DFT results

HZO in Pc, #7, (Al_Zr–Al_Hf) defect complex, polar orthorhombic phase, Hf and Zr in alternate (001) planes, charge -1, spin 1/2, about C1 symmetry, nucleus: O with 1 Al at 1.99 Å, 1 Zr at 2.40 Å and 1 Hf at 2.42 Å, with the most spin by DD-PBE0 on HSE06 geometries (remark: this charge is never the stable one) -> ¹⁷O Fermi contact term -45.6 MHz, axial component of the ¹⁷O hyperfine tensor, (A∥ − A_iso)/2 -122 MHz, ¹⁷O quadrupole coupling constant -13.2 MHz, atomic spin population (Voronoi partitioning) 0.811 electrons
m-zirconia, point defect Os_Zr, charge -1, spin 1/2, about C1 symmetry, nucleus: O with 1 Os at 2.01 Å and 2 Zr at 2.01 to 2.15 Å, 2.01 Å from the atom with the most spin by r²SCAN on HSE06 geometries (remark: in a test radical the isotropic part was over 25% off the all-electron value) -> ¹⁷O Fermi contact term -6.07 MHz, axial component of the ¹⁷O hyperfine tensor, (A∥ − A_iso)/2 -6.15 MHz